DFT results

crystal; symmetry; system; theory; remark; result
CuH2 (100); P4_2/mnm, #136; 12.5 Å thick; DFT (LDA); -; "distance between the film's outermost nuclei 12.37 Å; shortest distance between two atoms 1.621 Å"
BH4Na (001); P4_2/nmc, #137; 14.5 Å thick; DFT-PBEsol; -; "distance between the film's outermost nuclei 13.30 Å; shortest distance between two atoms 1.231 Å"
LiPtSc2 (110); Fm-3m, #225; 9.2 Å thick; DFT-r2SCAN; doubtful: two programs disagree under PBEsol; distance between the film's outermost nuclei 7.448 Å
Sr2CoH6; Fm-3m; (111) surface, 4.3 Å film; DFT-PBE; -; "distance between the film's outermost nuclei 2.036 Å; shortest distance between two atoms 1.622 Å"
Au3Cd (111); Pm-3m, #221; 4.9 Å thick; DFT-PBE; doubtful; distance between the film's outermost nuclei 2.645 Å
SrCaH4; Pmc21; (010) surface, 13.9 Å film; DFT-PBEsol; -; "distance between the film's outermost nuclei 12.37 Å; shortest distance between two atoms 2.239 Å"
HNi (001); Fm-3m, #225; 9.2 Å thick; DFT-PBEsol; -; "distance between the film's outermost nuclei 7.701 Å; shortest distance between two atoms 1.753 Å"
Au (001); I4/mmm, #139; 5.7 Å thick; DFT-PBEsol; -; distance between the film's outermost nuclei 4.124 Å